Calculated properties

Calculations on Co3Au4 (space group I4/mmm) with GGA-PBEsol yield a formation enthalpy of 0.16 eV per atom. With r²SCAN, we obtain for ordered VZr0.5Ti0.5N2 (space group Cmmm) (remark: not the ground state; doubtful) a formation enthalpy of -1.51 eV per atom.